Computed values

tetragonal Rb3PdF5 (P4/mbm, no. 127) | r2SCAN | average QTAIM charge of Rb 0.90 e | average QTAIM charge of Pd 1.04 e | average QTAIM charge of F -0.75 e
rhombohedral CsPb2PuO6 (R3, no. 146) | r²SCAN+U | average QTAIM charge of Cs 0.87 e | average QTAIM charge of Pb 1.39 e | average QTAIM charge of Pu 2.74 e | average QTAIM charge of O -1.06 e
tetragonal Zr21S8 (I4/m, no. 87) | r2SCAN | average QTAIM charge of Zr 0.62 e | average QTAIM charge of S -1.64 e
BaCuO2 (C2/m) | r²SCAN+U | average QTAIM charge of Ba 1.61 e | average QTAIM charge of Cu 0.75 e | average QTAIM charge of O -1.18 e
monoclinic KEuSiSe4 (P21/m, no. 11) | r²SCAN+rVV10 | average QTAIM charge of K 0.83 e | average QTAIM charge of Eu 1.63 e | average QTAIM charge of Si 2.22 e | average QTAIM charge of Se -1.17 e
tetragonal Mg6PdAu (I4/mmm, no. 139) | r2SCAN | average QTAIM charge of Mg 0.89 e | average QTAIM charge of Pd -2.64 e | average QTAIM charge of Au -2.68 e
tetragonal Pt5AgSi (P4/mmm, no. 123) | r2SCAN | average QTAIM charge of Pt -0.42 e | average QTAIM charge of Ag 0.34 e | average QTAIM charge of Si 1.74 e
AgZn11Ga17 (Cm) | r2SCAN | average QTAIM charge of Ag -0.33 e | average QTAIM charge of Zn 0.01 e | average QTAIM charge of Ga 0.01 e
monoclinic ordered La4Sb1.5As1.5 (C2, no. 5) | r²SCAN+rVV10 | average QTAIM charge of La 1.32 e | average QTAIM charge of Sb -1.71 e | average QTAIM charge of As -1.80 e
LaNi2Cu (R-3m) | r2SCAN | average QTAIM charge of La 1.40 e | average QTAIM charge of Ni -0.52 e | average QTAIM charge of Cu -0.35 e
tetragonal ZrCuSn2 (P4/nmm, no. 129) | r2SCAN | average QTAIM charge of Zr 1.38 e | average QTAIM charge of Cu -0.36 e | average QTAIM charge of Sn -0.51 e
Zn2TiO4 (C2/m) | r2SCAN | average QTAIM charge of Zn 1.32 e | average QTAIM charge of Ti 2.37 e | average QTAIM charge of O -1.25 e